DFT results

When the thallium bismuth chloride TlBiCl6 in #149 is calculated with SevenNet-0+D3(BJ) (machine-learned potential), the V/N is 30 Å³ per atom.